[r²SCAN] WN (space group Pm-3m, #221), Cd_i diffusion: QTAIM (Bader) net atomic charge of Cd at the saddle point = -0.03 e, m_Cd at the TS = 0 Bohr magnetons, relaxation volume ΔV_rel at the transition state = 21.8 Å^3, closest Cd-W contact in the saddle-point configuration = 2.43 Å, closest Cd-N contact in the saddle-point configuration = 2.88 Å
[r²SCAN] TiAlN2 (space group I41/amd, #141), substitutional Cd impurity at the Al site, ordered alloy: partial charge on cadmium from Bader analysis = 1.09 e, local magnetic moment on Cd = 0 Bohr magnetons, V_rel = 9.3 Å^3, shortest Cd-N interatomic distance = 2.17 Å
[r²SCAN] WC (space group P-6m2, #187), Cd_i diffusion: QTAIM charge of Cd in the ground-state configuration = -0.18 e, Cd magnetic moment in the lowest-energy configuration = 0 Bohr magnetons, defect relaxation volume in the ground state = 21.0 Å^3, shortest Cd–C interatomic distance in the most stable configuration = 2.04 Å, shortest Cd–W interatomic distance in the most stable configuration = 2.34 Å
[r²SCAN] NbC (space group Fm-3m), Cd migration by the vacancy mechanism, on Nb's site, paired with a vacancy of Nb: QTAIM charge of Cd in the ground-state configuration = 0.97 e, Cd magnetic moment in the lowest-energy configuration = 0 Bohr magnetons, defect relaxation volume in the ground state = 1.2 Å^3, shortest Cd–C interatomic distance in the most stable configuration = 2.34 Å